AlS₇VY₃ (P6₃, hexagonal); r2SCAN and HSE06; largest shear thickness coupling k2: 1.8 %; largest clamped film e31f: 0.40 C/m²; largest harvesting figure: 1.2 GPa
AgInTeSe (I212121); r2SCAN+rVV10 and r2SCAN; largest shear thickness coupling k2: 2.0 %; largest clamped film e31f: 0.22 C/m²; largest harvesting figure: 0.4 GPa
Bi₂O₁₁Sr₆ (P1, triclinic); r²SCAN; largest shear thickness coupling k2: 0.3 %; largest clamped film e31f: 0.18 C/m²; largest harvesting figure: 0.27 GPa
TlSrVO4 (P212121); r²SCAN; largest shear thickness coupling k2: 0.3 %; largest clamped film e31f: 0.18 C/m²; largest harvesting figure: 0.2 GPa
MnSn₄Te₅ (I4, tetragonal); r2SCAN+U+rVV10; largest shear thickness coupling k2: 0.0 %; largest clamped film e31f: 0.00 C/m²; largest harvesting figure: 0 GPa
Cd₂SeTe (I-42d, tetragonal); r2SCAN+rVV10 and r2SCAN; largest shear thickness coupling k2: 1.2 %; largest clamped film e31f: 0.16 C/m²; largest harvesting figure: 0.3 GPa
HgMgS₄Zn₂ (I-42m, tetragonal); r²SCAN; largest shear thickness coupling k2: 3.8 %; largest clamped film e31f: 0.35 C/m²; largest harvesting figure: 1.4 GPa
MgZnSeS (P3m1); r²SCAN; largest shear thickness coupling k2: 3.2 %; largest clamped film e31f: 0.33 C/m²; largest harvesting figure: 1.5 GPa
Al9Si2O16(BO3) (Cm); r²SCAN; largest shear thickness coupling k2: 4.2 %; largest clamped film e31f: 0.71 C/m²; largest harvesting figure: 7.6 GPa
AgInSe₃Zn (Cm, monoclinic); r2SCAN+rVV10 and r2SCAN; largest shear thickness coupling k2: 1.9 %; largest clamped film e31f: 0.23 C/m²; largest harvesting figure: 0.6 GPa
LaY3V4O16 (C222); r²SCAN; largest shear thickness coupling k2: 0.0 %; largest clamped film e31f: 0.03 C/m²; largest harvesting figure: 0.01 GPa
CoGeIn₂O₆ (R3, rhombohedral); r2SCAN+U and HSE06; largest shear thickness coupling k2: 3.0 %; largest clamped film e31f: 0.41 C/m²; largest harvesting figure: 1.5 GPa
Cu₄Ge₃O₁₂Si (Pmm2, orthorhombic); r2SCAN+rVV10 and HSE06; largest shear thickness coupling k2: 0.1 %; largest clamped film e31f: 0.03 C/m²; largest harvesting figure: 0.01 GPa
Bi₂Ni₄Sb₂Zr₃ (I-42m, tetragonal); r²SCAN; largest shear thickness coupling k2: 0.1 %; largest clamped film e31f: 0.10 C/m²; largest harvesting figure: 0.05 GPa
Ag₂HgI₄ (P-42m, tetragonal); r2SCAN+rVV10 and r2SCAN; largest shear thickness coupling k2: 16.0 %; largest clamped film e31f: 0.39 C/m²; largest harvesting figure: 1.8 GPa
K₂O₈P₂V (P4bm, tetragonal); r2SCAN+U and HSE06; largest shear thickness coupling k2: 4.4 %; largest clamped film e31f: 0.14 C/m²; largest harvesting figure: 0.44 GPa
AlBS₄Zn (I-4, tetragonal); r²SCAN; largest shear thickness coupling k2: 0.6 %; largest clamped film e31f: 0.18 C/m²; largest harvesting figure: 0.49 GPa
alpha-B₃BiO₆ (C2, monoclinic); r²SCAN; largest shear thickness coupling k2: 32.7 %; largest clamped film e31f: 0.94 C/m²; largest harvesting figure: 10.9 GPa
chalcopyrite P₂SnZn; r²SCAN; largest shear thickness coupling k2: 0.0 %; largest clamped film e31f: 0.03 C/m²; largest harvesting figure: 0 GPa
S₃SeSn₂ (Cm, monoclinic); r2SCAN+rVV10 and r2SCAN; largest shear thickness coupling k2: 0.1 %; largest clamped film e31f: 0.09 C/m²; largest harvesting figure: 0.06 GPa
CaO₆Sc₂Ti (R3, rhombohedral); r²SCAN; largest shear thickness coupling k2: 2.8 %; largest clamped film e31f: 0.79 C/m²; largest harvesting figure: 3.4 GPa
Ba3Dy4O9 (R32); r²SCAN; largest shear thickness coupling k2: 0.0 %; largest clamped film e31f: 0.22 C/m²; largest harvesting figure: 0.27 GPa
TaN (I41md); r²SCAN; largest shear thickness coupling k2: 1.1 %; largest clamped film e31f: 0.88 C/m²; largest harvesting figure: 4.5 GPa
Fe₃NbO₁₄Si₂Sr₃ (P321, trigonal); r2SCAN+U and HSE06; largest shear thickness coupling k2: 5.4 %; largest clamped film e31f: 0.67 C/m²; largest harvesting figure: 3.9 GPa